First-principles data

Within PBEsol+DMFT, La2InFeO6 (space group R-3) (keeping the La2GaFeO6 lattice) is found to have a largest local d moment surviving at long times in the paramagnet of 4.637 μB and a largest instantaneous d-shell magnetic moment of 4.671 μB. Ca2HfVN4 (space group P2/m) was studied in PBEsol+DMFT, where its largest local d moment surviving at long times in the paramagnet equals 0.583 μB, its largest instantaneous d-shell magnetic moment equals 1.695 μB and its mass enhancement m*/m equals 1.594. TaV (space group Pm-3m) (1:1 superlattice) was studied in PBEsol+DMFT, where its largest local d moment surviving at long times in the paramagnet equals 0.507 μB, its largest instantaneous d-shell magnetic moment equals 1.917 μB and its mass enhancement m*/m equals 1.322. MnGaGe (space group P4/nmm) (ε = -2.4% along [100], all other strain components zero) was studied in PBEsol+DMFT, where its largest local d moment surviving at long times in the paramagnet equals 2.310 μB and its largest instantaneous d-shell magnetic moment equals 2.830 μB. HfRhPtAu (space group Pmmm) was studied in PBEsol+DMFT, where its largest local d moment surviving at long times in the paramagnet equals 0.000 μB, its largest instantaneous d-shell magnetic moment equals 1.183 μB and its mass enhancement m*/m equals 1.015. Within PBEsol+DMFT, Ca2CuO3 (space group Immm) (+1.5% uniaxial strain along [001], other dimensions held) is found to have a largest local d moment surviving at long times in the paramagnet of 0.761 μB and a largest instantaneous d-shell magnetic moment of 0.909 μB. Within PBEsol+DMFT, TaVIr2 (space group I-4m2) is found to have a largest local d moment surviving at long times in the paramagnet of 0.428 μB, a largest instantaneous d-shell magnetic moment of 1.887 μB and a mass enhancement m*/m of 1.262. Within PBEsol+DMFT, 1T-TiSe2 (space group P-3m1) (shear strain of +4.5% between the [1-100] and [0001] directions) is found to have a largest local d moment surviving at long times in the paramagnet of 0.000 μB, a largest instantaneous d-shell magnetic moment of 1.471 μB and a mass enhancement m*/m of 1.096. SrRuPb2O6 (space group R-3) was studied in PBEsol+DMFT, where its largest local d moment surviving at long times in the paramagnet equals 1.330 μB and its largest instantaneous d-shell magnetic moment equals 2.071 μB. Within PBEsol+DMFT, ZrRuIrSi2 (space group I-4m2) (keeping the ZrRuCoSi2 lattice) is found to have a largest local d moment surviving at long times in the paramagnet of 0.000 μB, a largest instantaneous d-shell magnetic moment of 1.383 μB and a mass enhancement m*/m of 1.036. MnGaSi (space group I4/mmm) (-1% biaxial strain in the (001) plane) was studied in PBEsol+DMFT, where its largest local d moment surviving at long times in the paramagnet equals 0.283 μB, its largest instantaneous d-shell magnetic moment equals 1.810 μB and its mass enhancement m*/m equals 1.293. Within PBEsol+DMFT, LiNbO3-type ZnTiO3 (space group R3c) is found to have a largest local d moment surviving at long times in the paramagnet of 0.032 μB and a largest instantaneous d-shell magnetic moment of 1.169 μB. WCoPt (space group Imm2) was studied in PBEsol+DMFT, where its largest local d moment surviving at long times in the paramagnet equals 0.289 μB, its largest instantaneous d-shell magnetic moment equals 1.486 μB and its mass enhancement m*/m equals 1.373. Within PBEsol+DMFT, KCo2P2 (space group I4/mmm) is found to have a largest local d moment surviving at long times in the paramagnet of 0.083 μB, a largest instantaneous d-shell magnetic moment of 1.391 μB and a mass enhancement m*/m of 1.207. Within PBEsol+DMFT, RhAg (space group Pm-3m) is found to have a largest local d moment surviving at long times in the paramagnet of 0.410 μB, a largest instantaneous d-shell magnetic moment of 1.279 μB and a mass enhancement m*/m of 1.475. Within PBEsol+DMFT, tetragonal MoO2 is found to have a largest local d moment surviving at long times in the paramagnet of 1.629 μB and a largest instantaneous d-shell magnetic moment of 2.120 μB.